solid Ta2(OiPr)8(OMe)2, molecular crystal, space group P-1, 1 formula unit per primitive cell / r2SCAN+rVV10//rev-vdW-DF2 (remark: the same calculation in rev-vdW-DF2 missed its lab check on differences between like compounds; melting and decomposition are ignored; a very soft mode may overstate the entropy and pressure) / log10 of the vapor pressure in Pa (25 °C): -6.6 / log10 of the vapor pressure in Pa (100 °C): -1.2 / log10 of the vapor pressure in Pa (150 °C): 1.4 / log10 of the vapor pressure in Pa (200 °C): 3.4 / sublimation temperature at a vapor pressure of 1 Torr: 441 K
the reaction TiCpCl3* → TiCl3* + (Cp)* on Al-terminated γ-TiAl(110) / RPBE//rev-vdW-DF2 (remark: this method puts whole depositions too far uphill; may include the slab's own magnetism) / reaction energy (each species adsorbed separately): 0.08 eV
Al₀.₇₅Sc₀.₂₅N (wurtzite), Lu content 4.17% of cation sites, stress-free, one quasi-random Al34Sc12Lu2N48 cell, single domain / PBEsol (remark: not checked against measurements) / elastic constant C11: 300 GPa / elastic constant C12: 145 GPa / elastic constant C13: 128 GPa / elastic constant C33: 214 GPa / elastic constant C44: 96 GPa
gaseous LaCp2⁻, singlet, anion of: bis(cyclopentadienyl)lanthanum / B2GP-PLYP-D3(BJ)//ωB97X-D3(BJ) (remark: a ground state's spin is unsure) / electronic energy of the triplet relative to the singlet: 0.05 eV
one Mo atom on free-standing monolayer h-BN with a four-atom hole (one N and its three neighbours) whose 6 rim atoms each carry one H, where it lands / r2SCAN+rVV10 (remark: this method missed its lab check) / distance from the sheet's mid-plane: 2.87 Å
H-covered GaN(0001), reaction Mg(C5H5)2(g) + H* → MgC5H5* + C5H6(g) (exchange with a surface group; the molecule's C atom bonds to the surface group's H atom, and the rest of the molecule stays on the surface) at a surface Ga atom, H on three top atoms in four, 1.05 nm² cell / ωB97M-V//r2SCAN+rVV10 (remark: not checked against measurements; other bonds change too) / adsorption energy before reaction (negative if bound): -1.16 eV / reaction energy (from the separated reactants to the separated products): 0.98 eV / reaction energy (from the separated reactants to the adsorbed products, before desorption): 0.09 eV / desorption energy of the gaseous product: 0.89 eV
unsupported (111) nanosheet comprising 5 cationic layers of orthorhombic Pca21-HfO₂, polar axis c, with 3 H2O taken up on each face per 45 Å² cell / r2SCAN+rVV10 (remark: not checked against measurements) / polar displacement in the film's middle as a share of the bulk's (along the bulk's direction): 73 % / polar displacement of the cations relative to the anions in the film's middle (in-plane magnitude): 0.213 Å / polar displacement of the cations relative to the anions in the film's middle (toward the positive face): 0.064 Å
boron nitride (BN) (F4̄3m, #216), (111) ISF, with 2×10²⁰ free electrons per cm³ / HSE06 on r2SCAN geometries (remark: not checked against measurements) / fault energy: 218 mJ/m²